DFT results

According to HSE (25% exact exchange in Si, 33% in Ge) defect energies with mass action, indium-doped silicon grown at 1200 °C with a dopant concentration of 10^16 cm⁻³ has a log₁₀ of the valence-band hole concentration in cm⁻³ of 15.92.
According to HSE06 defect energies with PBEsol corrections in mass action, 4H-SiC, doped with 10^19.2 cm⁻³ Al, grown at 1600 °C with anion share 1 has a log₁₀ of the valence-band hole concentration in cm⁻³ of 18.01, a base-10 logarithm of the compensating charge per cubic centimeter of 14.95, a solid solubility as log10(atoms/cm³) of 19.47 and a supersaturation expressed as a chemical potential difference of -0.184 eV.
According to VASP (PBEsol with hybrid band edges), GaAs, doped with 10^19.12 cm⁻³ Be, grown at 900 °C with anion share 0.38 has a log₁₀ of the valence-band hole concentration in cm⁻³ of 19.12, a base-10 logarithm of the compensating charge per cubic centimeter of 15.25, a solid solubility as log10(atoms/cm³) of 20.02 and a supersaturation expressed as a chemical potential difference of -0.419 eV.
At the DFT code (r2SCAN) level, GaAs doped to 10^17.65 cm⁻³ with zinc and grown at 800 °C with the anion chemical potential a fraction 1 of the way from the anion-poor to the anion-rich limit shows a log₁₀ of the valence-band hole concentration in cm⁻³ of 17.58, an acceptor transition level relative to the VBM of 0.0222 eV, a solid solubility as log10(atoms/cm³) of 20.22 and a supersaturation expressed as a chemical potential difference of -1.05 eV.
According to VASP (PBEsol with hybrid band edges), CuI doped to 10^16 cm⁻³ with sulfur and grown at 350 °C with the anion chemical potential a fraction 0.7 of the way from the anion-poor to the anion-rich limit has a log₁₀ of the valence-band hole concentration in cm⁻³ of 19.07, an acceptor transition level relative to the VBM of 0.327 eV, a base-10 logarithm of the compensating charge per cubic centimeter of 18.17, a solid solubility as log10(atoms/cm³) of 18.22 and a supersaturation expressed as a chemical potential difference of -0.140 eV.
According to VASP (PBEsol with hybrid band edges), SiGe grown at 700 °C with 5% Ge and Ga doping of 10^16.1 cm⁻³ has a log₁₀ of the valence-band hole concentration in cm⁻³ of 16.10 and an acceptor transition level relative to the VBM of 0.0413 eV.
At the DFT code (r2SCAN) level, Ge, doped with 10^20.05 cm⁻³ Ga and 10^20 cm⁻³ Sn, grown at 610 °C shows a log₁₀ of the valence-band hole concentration in cm⁻³ of 20.05 and an acceptor transition level relative to the VBM of 0.00847 eV.
At the VASP (PBEsol with hybrid band edges) level, gallium-doped germanium grown at 400 °C with a dopant concentration of 10^19.4 cm⁻³ shows a log₁₀ of the valence-band hole concentration in cm⁻³ of 19.40, an acceptor transition level relative to the VBM of 0.00817 eV and a supersaturation expressed as a chemical potential difference of -0.269 eV.